Computed values

shorted capacitor of polar (Pca21) Hf0.5Zr0.5O2 (001) on Ti-ended TiN(111) and under Nb-ended NbN(111), 8 cation planes thick, ordered alloy, rock-salt TiN and rock-salt NbN strained to fit the film, abrupt single-domain model, polarization counted from cubic fluorite, at the top electrode
functional: LDA on r2SCAN+rVV10 geometries
remark: the same calculation in r2SCAN+rVV10 missed its lab check; an electrode reconstructed; a band edge may be pinned at the Fermi level; electrons in the film probably pin an interface's barrier; includes any change in the interface's bonding
change in the electron barrier on polarization switching (pointing away from the electrode minus toward it): 0.50 eV

MFM capacitor at V = 0 (film: Pca21 Hf₀.₅Zr₀.₅O₂ (001), both electrodes: W (110)), 8 cation planes thick, ordered alloy, bcc W strained to fit the film, abrupt single-domain model, polarization counted from cubic fluorite, with 1/2 O removed and 1/2 F added for each outermost cation at its top interface, at the bottom electrode
functional: RPBE on r2SCAN+rVV10 geometries
remark: the same calculation in r2SCAN+rVV10 missed its lab check; includes any change in the interface's bonding
change in the electron barrier on polarization switching (pointing away from the electrode minus toward it): -0.44 eV

polar orthorhombic Hf₀.₅Zr₀.₅O₂(111) thin film (space group Pca2_1) with platinum (111) top and bottom electrodes shorted together, 6 cation planes thick, ordered alloy, fcc Pt strained to fit the film, abrupt single-domain model, polarization counted from cubic fluorite, with 1/2 O added for each outermost cation at its top interface, at the bottom electrode
functional: r2SCAN+rVV10
remark: this method missed its lab check; an electrode reconstructed; includes any change in the interface's bonding
change in the electron barrier on polarization switching (pointing away from the electrode minus toward it): 0.23 eV
effective screening length: 0.030 Å

a shorted capacitor of wurtzite Al0.75Y0.25N (0001) between Ta-ended TaC(111) electrodes, 8 cation planes thick, ordered alloy with zigzag chains of the rarer cation, rock-salt TaC strained to fit the film, abrupt single-domain model
functional: LDA on r2SCAN+rVV10 geometries
remark: the same calculation in r2SCAN+rVV10 missed its lab check; the electrode is strained by up to 6.2%; includes any change in the interface's bonding
change in the electron barrier on polarization switching (pointing away from the electrode minus toward it): -0.25 eV

ferroelectric Pca2_1 Hf₀.₅Zr₀.₅O₂(001) film sandwiched between Ti-terminated TiN(111) electrodes under short-circuit conditions, 8 cation planes thick, ordered alloy, rock-salt TiN strained to fit the film, abrupt single-domain model, polarization counted from cubic fluorite, with W in place of all the outermost cations and 1 O added for each outermost cation at its top interface, at the top electrode
functional: TASK on r2SCAN+rVV10 geometries
remark: the same calculation in r2SCAN+rVV10 missed its lab check; sensitive to spin; includes any change in the interface's bonding
change in the electron barrier on polarization switching (pointing away from the electrode minus toward it): 0.00 eV

ferroelectric Pca2_1 ZrO₂(001) film sandwiched between Hf-terminated HfN(111) electrodes under short-circuit conditions, 8 cation layers thick, HfN (NaCl structure) strained to the film's in-plane lattice, single-domain state, abrupt interfaces, polarization zero at cubic fluorite
functional: r2SCAN+rVV10
remark: this method missed its lab check; a band edge is near the Fermi level in r2SCAN+rVV10, so carriers may spill into the film; electrons in the film probably pin an interface's barrier; includes any change in the interface's bonding
change in the electron barrier on polarization switching (pointing away from the electrode minus toward it): 0.76 eV

ferroelectric Pca2_1 Hf₀.₅Zr₀.₅O₂(001) film sandwiched between O-terminated RuO₂(100) electrodes under short-circuit conditions, 8 cation planes thick, ordered alloy, rutile RuO2 strained to fit the film, abrupt single-domain model, polarization counted from cubic fluorite, with 1 O added for each outermost cation at its top interface, at the bottom electrode
functional: spin-polarized r2SCAN+rVV10 on geometries relaxed without spin
remark: the same calculation in r2SCAN+rVV10 missed its lab check; carriers spilled into the film in r2SCAN+rVV10, so barriers and fields reflect a pinned band edge, not the interface; sensitive to spin; includes any change in the interface's bonding
change in the electron barrier on polarization switching (pointing away from the electrode minus toward it): 1.74 eV

a shorted capacitor of polar (Pca21) Hf0.5Zr0.5O2 (111) between Ru(0001) electrodes, 6 cation planes thick, ordered alloy, hcp Ru strained to fit the film, abrupt single-domain model, polarization counted from cubic fluorite, with Mg in place of all the outermost cations and 1 O removed for each outermost cation at its top interface, at the bottom electrode
functional: LDA on r2SCAN+rVV10 geometries
remark: the same calculation in r2SCAN+rVV10 missed its lab check; includes any change in the interface's bonding
change in the electron barrier on polarization switching (pointing away from the electrode minus toward it): -0.22 eV

a shorted capacitor of polar (Pca21) Hf0.5Zr0.5O2 (111) between Ir(111) electrodes, 6 cation planes thick, ordered alloy, fcc Ir strained to fit the film, abrupt single-domain model, polarization counted from cubic fluorite, with 1/2 O added and 1/2 H added for each outermost cation at its top interface, at the bottom electrode
functional: RPBE on r2SCAN+rVV10 geometries
remark: the same calculation in r2SCAN+rVV10 missed its lab check; includes any change in the interface's bonding
change in the electron barrier on polarization switching (pointing away from the electrode minus toward it): -0.09 eV

wurtzite-type Ga₀.₆₇Sc₀.₃₃N(0001) capacitor with Ni-terminated NiAl(001) electrodes at zero bias, 8 cation layers thick, ordered alloy with zigzag minority-cation chains, CsCl-type NiAl strained to match the film, abrupt interfaces, single domain
functional: r2SCAN+rVV10
remark: this method missed its lab check; includes any change in the interface's bonding
change in the electron barrier on polarization switching (pointing away from the electrode minus toward it): 0.41 eV
effective screening length: 0.016 Å

wurtzite-type Ga₀.₆₇Sc₀.₃₃N(0001) capacitor with Ir-terminated IrAl(001) electrodes at zero bias, 8 cation layers thick, ordered alloy with zigzag minority-cation chains, CsCl-type IrAl strained to match the film, abrupt interfaces, single domain
functional: PBEsol on r2SCAN+rVV10 geometries
remark: the same calculation in r2SCAN+rVV10 missed its lab check; includes any change in the interface's bonding
change in the electron barrier on polarization switching (pointing away from the electrode minus toward it): 0.18 eV

MFM capacitor at V = 0 (film: Pca21 HfO₂ (111), both electrodes: Ru (0001)), 6 cation planes thick, hcp Ru strained to fit the film, abrupt single-domain model, polarization counted from cubic fluorite, with 1/2 O added and 1/2 H added for each outermost cation at its top interface, at the bottom electrode
functional: LDA on r2SCAN+rVV10 geometries
remark: the same calculation in r2SCAN+rVV10 missed its lab check; includes any change in the interface's bonding
change in the electron barrier on polarization switching (pointing away from the electrode minus toward it): -0.16 eV

parallel-plate capacitor of wurtzite-type Al₀.₆₇Sc₀.₃₃N(0001) with both Pt(111) plates grounded, 8 cation planes thick, ordered alloy with zigzag chains of the rarer cation, fcc Pt strained to fit the film, abrupt single-domain model, with Al in place of the metal of the electrode's first plane at its top interface, at the bottom electrode
functional: LDA on r2SCAN+rVV10 geometries
remark: the same calculation in r2SCAN+rVV10 missed its lab check; an electrode reconstructed; includes any change in the interface's bonding
change in the electron barrier on polarization switching (pointing away from the electrode minus toward it): -0.38 eV

a shorted capacitor of tetragonal (P4mm) PbTiO3 (001) between Ru-ended RuAl(001) electrodes, 16 cation planes thick, ending in TiO2 below and PbO above, CsCl-type RuAl strained to fit the film, abrupt single-domain model, at the bottom electrode
functional: TASK on r2SCAN+rVV10 geometries
remark: the same calculation in r2SCAN+rVV10 missed its lab check; the electrode is strained by up to 8.0%; carriers spilled into the film in r2SCAN+rVV10, so barriers and fields reflect a pinned band edge, not the interface; includes any change in the interface's bonding
change in the electron barrier on polarization switching (pointing away from the electrode minus toward it): 1.20 eV

MFM capacitor at V = 0 (film: Pca21 Hf₀.₅Zr₀.₅O₂ (001), both electrodes: Ni (110)), monodomain ordered-alloy ferroelectric 8 cation layers thick, fcc Ni constrained to its in-plane lattice, abrupt interfaces, polarization with respect to Fm-3m fluorite
functional: LDA on r2SCAN+rVV10 geometries
remark: the same calculation in r2SCAN+rVV10 missed its lab check; includes any change in the interface's bonding
change in the electron barrier on polarization switching (pointing away from the electrode minus toward it): -0.87 eV

parallel-plate capacitor of wurtzite-type Zn₀.₆₇Mg₀.₃₃O(0001) with both Au(111) plates grounded, 8 cation layers thick, ordered alloy with minority cations in zigzag chains, fcc Au strained to match the film, abrupt interfaces, single domain
functional: LDA on r2SCAN+rVV10 geometries
remark: the same calculation in r2SCAN+rVV10 missed its lab check; an electrode reconstructed; a band edge may be pinned at the Fermi level; includes any change in the interface's bonding
change in the electron barrier on polarization switching (pointing away from the electrode minus toward it): 0.51 eV

a shorted capacitor of polar (Pca21) HfO2 (001) between Ti-ended TiN(111) electrodes, 8 cation planes thick, rock-salt TiN strained to fit the film, abrupt single-domain model, polarization counted from cubic fluorite, with 1/2 O removed for each outermost cation at its top interface, at the bottom electrode
functional: LDA on r2SCAN+rVV10 geometries
remark: the same calculation in r2SCAN+rVV10 missed its lab check; electrons in the film probably pin an interface's barrier; includes any change in the interface's bonding
change in the electron barrier on polarization switching (pointing away from the electrode minus toward it): -0.24 eV

short-circuited stack of SrO-terminated SrRuO₃(001) bottom electrode, tetragonal P4mm PbTiO₃ (001) film and Pd(001) top electrode, 17 cation planes thick, ending in TiO2, cubic perovskite SrRuO3 and fcc Pd strained to fit the film, abrupt single-domain model, at the bottom electrode
functional: PBEsol with a finer k-mesh on r2SCAN+rVV10 geometries
remark: the same calculation in r2SCAN+rVV10 missed its lab check; sensitive to spin; a band edge is near the Fermi level in r2SCAN+rVV10, so carriers may spill into the film; carriers spilled into the film in r2SCAN+rVV10, so barriers and fields reflect a pinned band edge, not the interface; includes any change in the interface's bonding
change in the electron barrier on polarization switching (pointing away from the electrode minus toward it): 1.37 eV

MFM capacitor at V = 0 (film: Pca21 HfO₂ (001), both electrodes: W (110)), 8 cation planes thick, bcc W strained to fit the film, abrupt single-domain model, polarization counted from cubic fluorite, with 1/2 N added for each outermost cation at its top interface, at the bottom electrode
functional: PBEsol on r2SCAN+rVV10 geometries
remark: the same calculation in r2SCAN+rVV10 missed its lab check; includes any change in the interface's bonding
change in the electron barrier on polarization switching (pointing away from the electrode minus toward it): -0.52 eV

shorted capacitor of wurtzite Al0.67Sc0.33N (0001) on Pt(111) and under W-ended WN(0001), 8 cation planes thick, ordered alloy with zigzag chains of the rarer cation, fcc Pt and NiAs-type WN strained to fit the film, abrupt single-domain model, at the top electrode
functional: PBEsol on r2SCAN+rVV10 geometries
remark: the same calculation in r2SCAN+rVV10 missed its lab check; includes any change in the interface's bonding
change in the electron barrier on polarization switching (pointing away from the electrode minus toward it): -0.66 eV

polar orthorhombic Hf₀.₅Zr₀.₅O₂(001) thin film (space group Pca2_1) with niobium (001) top and bottom electrodes shorted together, 8 cation monolayers, no alloy disorder, single-domain state, abrupt contacts to bcc Nb strained onto the film, P defined relative to centrosymmetric cubic fluorite
functional: RPBE on r2SCAN+rVV10 geometries
remark: the same calculation in r2SCAN+rVV10 missed its lab check; includes any change in the interface's bonding
change in the electron barrier on polarization switching (pointing away from the electrode minus toward it): 0.28 eV

a shorted capacitor of wurtzite Al0.67Sc0.33N (0001) on Pt(111) and under Ti(0001), 8 cation planes thick, ordered alloy with zigzag chains of the rarer cation, fcc Pt and hcp Ti strained to fit the film, single domain, at the top electrode
functional: PBEsol on r2SCAN+rVV10 geometries
remark: the same calculation in r2SCAN+rVV10 missed its lab check; an electrode reconstructed; an interface reacted; includes any change in the interface's bonding
change in the electron barrier on polarization switching (pointing away from the electrode minus toward it): 0.27 eV

parallel-plate capacitor of wurtzite-type Al₀.₆₇Sc₀.₃₃N(0001) with both Mo(110) plates grounded, 8 cation planes thick, ordered alloy with zigzag chains of the rarer cation, bcc Mo strained to fit the film, abrupt single-domain model, with Al in place of all the outermost cations at its top interface, at the top electrode
functional: PBEsol on r2SCAN+rVV10 geometries
remark: the same calculation in r2SCAN+rVV10 missed its lab check; includes any change in the interface's bonding
change in the electron barrier on polarization switching (pointing away from the electrode minus toward it): -0.35 eV

wurtzite Zn₀.₆₇Mg₀.₃₃O(0001) sandwiched between short-circuited Hf(0001) electrodes, monodomain film with 8 cation planes, chemically ordered with the minority cation in zigzag chains, lattice mismatch taken up by straining the hcp Hf
functional: PBEsol with a finer k-mesh on r2SCAN+rVV10 geometries
remark: the same calculation in r2SCAN+rVV10 missed its lab check; an interface reacted; a band edge is near the Fermi level in r2SCAN+rVV10, so carriers may spill into the film; includes any change in the interface's bonding
change in the electron barrier on polarization switching (pointing away from the electrode minus toward it): -0.07 eV

ferroelectric Pca2_1 ZrO₂(001) film sandwiched between Ti-terminated TiN(111) electrodes under short-circuit conditions, 8 cation planes thick, rock-salt TiN strained to fit the film, abrupt single-domain model, polarization counted from cubic fluorite, with 1/2 F added for each outermost cation at its top interface, at the top electrode
functional: PBEsol with a finer k-mesh on r2SCAN+rVV10 geometries
remark: the same calculation in r2SCAN+rVV10 missed its lab check; a band edge is near the Fermi level in r2SCAN+rVV10, so carriers may spill into the film; electrons in the film probably pin an interface's barrier; includes any change in the interface's bonding
change in the electron barrier on polarization switching (pointing away from the electrode minus toward it): -0.08 eV

wurtzite-type Al₀.₈₆B₀.₁₄N(0001) capacitor with N-terminated TiN(111) electrodes at zero bias, t = 8 cation layers, cation-ordered alloy (minority species in zigzag chains), TiN (B1) strained to lattice-match the film, monodomain state
functional: LDA on r2SCAN+rVV10 geometries
remark: the same calculation in r2SCAN+rVV10 missed its lab check; an electrode reconstructed; an interface reacted; includes any change in the interface's bonding
change in the electron barrier on polarization switching (pointing away from the electrode minus toward it): 0.05 eV

(001)-oriented LaNiO₃/P4mm-PbZr₀.₅Ti₀.₅O₃/LaNiO₃ heterostructure with LaO-terminated electrodes under short-circuit boundary conditions, film of 17 cation planes with (Zr,Ti)O₂ termination, ordered alloy, cubic perovskite LaNiO₃ strained to match the film, sharp interfaces with a single domain
functional: RPBE on r2SCAN+rVV10 geometries
remark: the same calculation in r2SCAN+rVV10 missed its lab check; the electrode is strained by up to 5.1%; sensitive to spin; carriers spilled into the film in r2SCAN+rVV10, so barriers and fields reflect a pinned band edge, not the interface; includes any change in the interface's bonding
change in the electron barrier on polarization switching (pointing away from the electrode minus toward it): 1.72 eV

a shorted capacitor of polar (Pca21) Hf0.5Zr0.5O2 (001) between Mo(110) electrodes, 8 cation planes thick, ordered alloy, bcc Mo strained to fit the film, abrupt single-domain model, polarization counted from cubic fluorite, with 1 O removed for each outermost cation at its top interface, at the bottom electrode
functional: TASK on r2SCAN+rVV10 geometries
remark: the same calculation in r2SCAN+rVV10 missed its lab check; includes any change in the interface's bonding
change in the electron barrier on polarization switching (pointing away from the electrode minus toward it): -0.25 eV

ferroelectric Pca2_1 Hf₀.₅Zr₀.₅O₂(001) film sandwiched between Ta-terminated TaN(111) electrodes under short-circuit conditions, 8 cation planes thick, ordered alloy, rock-salt TaN strained to fit the film, abrupt single-domain model, polarization counted from cubic fluorite, with 1/2 O removed for each outermost cation at its top interface, at the bottom electrode
functional: PBEsol with a finer k-mesh on r2SCAN+rVV10 geometries
remark: the same calculation in r2SCAN+rVV10 missed its lab check; an electrode reconstructed; includes any change in the interface's bonding
change in the electron barrier on polarization switching (pointing away from the electrode minus toward it): -0.80 eV

ZrB₂(0001)/w-Zn₀.₆₇Mg₀.₃₃O(0001)/ZrB₂(0001) junction in short circuit with B termination of both electrodes, 8 cation layers thick, ordered alloy with zigzag minority-cation chains, AlB₂-type ZrB₂ strained to match the film, abrupt interfaces, single domain
functional: r2SCAN+rVV10
remark: this method missed its lab check; carriers spilled into the film in r2SCAN+rVV10, so barriers and fields reflect a pinned band edge, not the interface; includes any change in the interface's bonding
change in the electron barrier on polarization switching (pointing away from the electrode minus toward it): -2.33 eV
effective screening length: -0.111 Å

parallel-plate capacitor of wurtzite-type Ga₀.₆₇Sc₀.₃₃N(0001) with both Ta(110) plates grounded, thickness 8 cation planes, ordered alloy, minority cation in zigzag chains, electrode bcc Ta strained to match the film, single polar domain
functional: PBEsol with a finer k-mesh on r2SCAN+rVV10 geometries
remark: the same calculation in r2SCAN+rVV10 missed its lab check; the electrode is strained by up to 6.4%; an interface reacted; rough, as the potential in the film isn't linear; includes any change in the interface's bonding
change in the electron barrier on polarization switching (pointing away from the electrode minus toward it): 0.10 eV

ferroelectric Pca2_1 HfO₂(001) film sandwiched between C-terminated TiC(111) electrodes under short-circuit conditions, 8 cation planes thick, rock-salt TiC strained to fit the film, single domain, polarization counted from cubic fluorite
functional: PBEsol on r2SCAN+rVV10 geometries
remark: the same calculation in r2SCAN+rVV10 missed its lab check; an electrode reconstructed; an interface reacted; includes any change in the interface's bonding
change in the electron barrier on polarization switching (pointing away from the electrode minus toward it): -1.13 eV